First-principles data

Q: What does r²SCAN give for ZrRhAs (space group Pnma)?
A: The B_0 is 189 GPa.

Task: estimate the r²SCAN result for Au2 Hf3 Os2 (space group I4/mmm, tetragonal).
Answer: B_0 208 GPa

Q: What does r²SCAN+U give for Nb1 O13 Sb1 Ti4 (space group P2/m, monoclinic)?
A: The B_0 is 181 GPa.

Q: What does r²SCAN+rVV10 give for pyrite-type ZnSe2 (space group Pa-3)?
A: The B_0 is 70 GPa.

Task: estimate the r²SCAN result for In1 La1 N1 Sb1 (space group R3m, rhombohedral).
Answer: B_0 69 GPa

Q: What does r²SCAN give for MgMn4N5 (space group P1)?
A: The B_0 is 132 GPa.

Task: estimate the r²SCAN+U+rVV10 result for O12 Si3 V2 Y2 (space group I41/acd, tetragonal).
Answer: B_0 168 GPa

Q: What does r²SCAN give for Ag4 Bi2 O5 (space group Pnna, orthorhombic)?
A: The B_0 is 42 GPa.

Task: estimate the r²SCAN result for Au4 Nb1 Ta2 (space group I4/mmm, tetragonal).
Answer: B_0 185 GPa

Q: What does r²SCAN give for Cu1 Ge2 Ni1 (space group Pmma, orthorhombic)?
A: The B_0 is 129 GPa.

Task: estimate the r²SCAN result for Sc4CuAu3 (space group Im-3m).
Answer: B_0 112 GPa

Q: What does r²SCAN give for Ba8Hf3Ta4O24 (space group I4/mmm)?
A: The B_0 is 151 GPa.

Task: estimate the r²SCAN result for Hf3 N5 Sr2 (space group R-3m, rhombohedral).
Answer: B_0 184 GPa

Task: estimate the r²SCAN result for Br1 Li5 Te2 (space group Imm2, orthorhombic).
Answer: B_0 20 GPa

Q: What does r²SCAN give for TaNb3N4 (space group P-6m2)?
A: The B_0 is 339 GPa.

Task: estimate the r²SCAN+rVV10 result for As1 B3 P2 (space group Cmc21, orthorhombic).
Answer: B_0 162 GPa

Q: What does r²SCAN give for Ir5 Mn3 (space group Cmmm, orthorhombic)?
A: The B_0 is 248 GPa.

Task: estimate the r²SCAN result for Hf3 Nb1 O1 (space group Pm-3m, cubic).
Answer: B_0 162 GPa

Task: estimate the r²SCAN result for Ti3CuAu2 (space group P4/nmm).
Answer: B_0 154 GPa

Task: estimate the r²SCAN result for n = 3 Ruddlesden-Popper Ca4Ti3O10.
Answer: B_0 166 GPa

Task: estimate the r²SCAN+rVV10 result for Be3 Cd4 S8 Zn1 (space group C2, monoclinic).
Answer: B_0 76 GPa

Task: estimate the r²SCAN+rVV10 result for Ag2 Br4 Cs3 F5 H4 (space group P-42m, tetragonal).
Answer: B_0 20 GPa

Task: estimate the r²SCAN result for Sc10Zr5Ru10Ag9Si (space group I4).
Answer: B_0 136 GPa

Q: What does r²SCAN give for Ba6Ti3Te2O18 (space group Immm)?
A: The B_0 is 115 GPa.